First-principles data

HSE06@PBE predicts that NaLiTa2O6 (R3) has a calculated E_gap of 5.20 eV.
DFT-PBEsol gives MgZnSeTe (Pmm2) (+1.5% biaxial strain in the (001) plane, other dimensions held) an electron effective mass m* of 0.13 m0.
vdW-DF gives Cu4ClI3 (Cm) (at 0.5 GPa) a cell volume per atom of 29.0 Å3/atom.
LAK predicts that Pb2CGe (R3m) (remark: doubtful: it includes the strain energy of another functional's geometry) has a formation energy from the elements of 1.00 eV/atom.
optB88-vdW gives CrMn3O8 (C2/m) (+1.6% uniaxial strain along [001]) a DOS within ~0.4 eV of EF of 0.316 states/eV per atom, a spin polarization near the Fermi level of -37.29 % and a maximum atom-resolved spin moment of 2.473 μB.
SevenNet-l3i5 (machine-learned potential) predicts that PtIrGeSi (Pm) has a formation energy from the elements of -0.56 eV/atom.
DFT-HSE06 predicts that cubic PbTiO3 (Pm-3m) has a calculated minimum direct band gap of 2.713 eV.
HSEsol predicts that Mg3ZnO4 (Pm-3m) (+1.5% shear strain between [001] and [110]) has a calculated minimum direct band gap of 5.106 eV.
DFT-PBEsol predicts that GaIn2AlO6 (R3) has a stiffness matrix element C13 of 118.1 GPa, a stiffness matrix element C33 of 292.0 GPa, a stiffness matrix element C44 of 74.64 GPa, a VRH Poisson's ratio of 0.314, a longitudinal sound velocity vl (polycrystalline) of 6.853 km s⁻¹ and a transverse acoustic velocity vT in polycrystalline form of 3.572 km s⁻¹.
DFT-HSE06 gives PrLaCl6 (P-6) (+1.6% biaxial strain in the (0001) plane) a calculated E_gap of 4.51 eV.
PW91 predicts that Co6NbTi (P4/mmm) (+2% uniaxial strain along [001]) has a DOS within ~0.2 eV of EF of 1.044 states/eV per atom.
PET-OMat-S (machine-learned potential) predicts that Fe5Mn3 (Im-3m) has a G_Hill of 82.76 GPa, a Young's modulus (Voigt–Reuss–Hill average) of 219.4 GPa, a stiffness matrix element C11 of 271.2 GPa, a stiffness matrix element C12 of 179.2 GPa and a stiffness matrix element C44 of 122.7 GPa.
DFT-PBEsol gives Ba2ZrS4 (I4/mmm) (+0.5% biaxial strain in the (001) plane) (remark: without LO-TO splitting) a top zone-centre optical mode of 356 1/cm.
DFT-PBEsol predicts that antifluorite Li2Te (Fm-3m) (at 6 GPa) has a lowest Γ-point phonon frequency excluding acoustic modes (imaginary reported as negative) of 339.4 1/cm, a ⟨ε∞⟩ of 5.349, an orientationally averaged refractive index in the long-wavelength limit of 2.313 and a ne − no of 0.000.
DFT-r2SCAN gives ZrFe6Si6 (Cmmm) a magnetization M of 0.00 μB per atom.
MACE-MPA-0 (machine-learned potential) gives Al6NbTi (C2/m) a lowest Γ-point phonon frequency excluding acoustic modes (imaginary reported as negative) of 166.4 1/cm.